DFT results

MACE-MPA-0 (machine-learned potential) gives Sn4PbGeSi2 (space group Cm) a bulk modulus B0 of 44 GPa.

DFT-PBEsol predicts that Zn2La4SrBaO10 (space group I422, No. 97) has a bulk modulus B0 of 115 GPa.

PET-OMAD-S (machine-learned potential) gives Sr3Se2Te (space group P-3m1, No. 164) a bulk modulus B0 of 41 GPa.

PET-OMAD-S (machine-learned potential) predicts that Rh2NbTa5 (space group P-4m2, No. 115) has a bulk modulus B0 of 205 GPa.

DFT-PBEsol gives Ga4In3As7 (space group R3m, No. 160) a bulk modulus B0 of 61 GPa.

DFT-PBEsol gives ZnPt2MgBa (space group I-4m2, No. 119) a bulk modulus B0 of 81 GPa.

PET-OMat-S (machine-learned potential) gives In2BNAs2 (space group Cm) a bulk modulus B0 of 78 GPa.

DFT-PBEsol gives AuLaOS (space group Cmme, No. 67) a bulk modulus B0 of 85 GPa.